First-principles data

ordered Ba₀.₅Sr₀.₅IBr (Pmn2₁, no. 31) / HSE06 (remark: doubtful: it includes the strain energy of another functional's geometry) / energy relative to the composition-weighted average of BaIBr and SrIBr in their Pnma forms: 5.236 meV/atom
ordered Ba₀.₇₅Sr₀.₂₅IBr (Pm, no. 6) / r2SCANh (remark: doubtful: it includes the strain energy of another functional's geometry) / energy relative to the composition-weighted average of BaIBr and SrIBr in their Pnma forms: 3.515 meV/atom